Computed values

free-standing 2H-MoSe2 monolayer with an adsorbed K atom was studied in rev-vdW-DF2 (remark: depends on the cell's size; a carrier spreads over the cell; not checked against measurements), where its binding energy of the free neutral atom to the sheet (positive if bound) equals 1.38 eV.

Within r2SCAN+rVV10, an adatom of Sb on free-standing monolayer GaS (remark: not checked against measurements) is found to have a binding energy of the free neutral atom to the sheet (positive if bound) of 0.18 eV.

the O adatom on the Se side of free-standing monolayer Janus 2H-MoSSe was studied in rev-vdW-DF2 (remark: not checked against measurements), where its binding energy of the free neutral atom to the sheet (positive if bound) equals 2.81 eV.

Within hybrid DFT (HSE06), an adatom of H on free-standing monolayer MoS2 (2H) under 2% biaxial tension (remark: not checked against measurements) is found to have a binding energy of the free neutral atom to the sheet (positive if bound) of 0.78 eV.

Within hybrid DFT (HSE06), free-standing h-BN monolayer with an B adatom (remark: not checked against measurements) is found to have a binding energy of the free neutral atom to the sheet (positive if bound) of 0.47 eV.

Within hybrid DFT (HSE06), free-standing 2H-WTe2 monolayer with an adsorbed W atom (remark: the same atoms are lower as another defect; not checked against measurements) is found to have a binding energy of the free neutral atom to the sheet (positive if bound) of 0.84 eV.

F adsorbed on free-standing monolayer 1T-SnS2 was studied in r2SCAN+rVV10 (remark: the same atoms are lower as another defect; not checked against measurements), where its binding energy of the free neutral atom to the sheet (positive if bound) equals 1.62 eV.

free-standing 2H-MoTe2 monolayer with an adsorbed Ti atom was studied in hybrid DFT (HSE06) (remark: the same atoms are lower as another defect; not checked against measurements), where its binding energy of the free neutral atom to the sheet (positive if bound) equals 1.39 eV.

C adatom on free-standing phosphorene was studied in r2SCAN+rVV10 (remark: the same atoms are lower as another defect; not checked against measurements), where its binding energy of the free neutral atom to the sheet (positive if bound) equals 4.66 eV.

an adatom of S on free-standing monolayer 1T-ZrS2 was studied in r2SCAN+rVV10 (remark: not checked against measurements), where its binding energy of the free neutral atom to the sheet (positive if bound) equals 2.35 eV.

an adsorbed Pt atom on an isolated single layer of 2D arsenic in the buckled honeycomb phase was studied in rev-vdW-DF2 (remark: the same atoms are lower as another defect; depends on the cell's size; not checked against measurements), where its binding energy of the free neutral atom to the sheet (positive if bound) equals 4.06 eV.

free-standing 2H-WS2 monolayer with an adsorbed Ni atom was studied in hybrid DFT (HSE06) (remark: not checked against measurements), where its binding energy of the free neutral atom to the sheet (positive if bound) equals 1.66 eV.

Within hybrid DFT (HSE06), interstitial Co inside the layer in free-standing monolayer 1T-PtSe2 (remark: depends on the cell's size; not checked against measurements) is found to have a binding energy of the free neutral atom to the sheet (positive if bound) of 2.15 eV.

titanium adatom on a single layer of GaSe in vacuum, with no substrate was studied in hybrid DFT (HSE06) (remark: the same atoms are lower as another defect; not checked against measurements), where its binding energy of the free neutral atom to the sheet (positive if bound) equals 1.98 eV.

Within hybrid DFT (HSE06), H adsorbed on free-standing monolayer 1T-HfSe2 (remark: depends on the cell's size; not checked against measurements) is found to have a binding energy of the free neutral atom to the sheet (positive if bound) of 1.00 eV.

free-standing 2H-WSe2 monolayer with an adsorbed Co atom was studied in rev-vdW-DF2 (remark: not checked against measurements), where its binding energy of the free neutral atom to the sheet (positive if bound) equals 2.08 eV.